Calculations on a neutral vacancy on the platinum sublattice (site 4 of 4) in Nb₂Pt₉Au [P4/mmm] (24-atom cell) with r²SCAN yield a mean radial displacement of the defect's first coordination shell (positive outward) of -0.043 Å and a largest displacement of a host atom of 0.151 Å.
Calculations on neutral tantalum on the niobium site in TaNbGe₄ [C2/m] (48-atom cell) with r²SCAN yield a mean radial displacement of the defect's first coordination shell (positive outward) of 0.001 Å and a largest displacement of a host atom of 0.005 Å.
With r²SCAN, we obtain for a neutral Al-on-Ni antisite in Ni3Al [P63/mmc] (24-atom cell) a mean radial displacement of the defect's first coordination shell (positive outward) of 0.019 Å and a largest displacement of a host atom of 0.116 Å.
Calculations on a neutral vacancy on the carbon sublattice in VW₂CN₂ [P3m1] (24-atom cell) with r²SCAN yield a mean radial displacement of the defect's first coordination shell (positive outward) of 0.010 Å and a largest displacement of a host atom of 0.079 Å.
Calculations on a neutral vacancy on the zinc sublattice in Ca₃Ag₂Zn₂P₄ [P3̄m1] (33-atom cell) with r²SCAN yield a mean radial displacement of the defect's first coordination shell (positive outward) of 0.133 Å and a largest displacement of a host atom of 0.268 Å.
With r²SCAN, we obtain for a neutral vacancy on the scandium sublattice in Sc₂HfIr₉ [P4/mmm] (24-atom cell) a mean radial displacement of the defect's first coordination shell (positive outward) of -0.101 Å and a largest displacement of a host atom of 0.164 Å.
Calculations on a neutral vacancy on the silicon sublattice (site 2 of 3) in SiGe [P6₃mc] (36-atom cell) with r²SCAN yield a mean radial displacement of the defect's first coordination shell (positive outward) of -0.143 Å and a largest displacement of a host atom of 0.305 Å.
With r²SCAN, we obtain for neutral platinum on the silver site in ZrPt₆Ag [P4/mmm] (32-atom cell) a mean radial displacement of the defect's first coordination shell (positive outward) of -0.023 Å and a largest displacement of a host atom of 0.057 Å.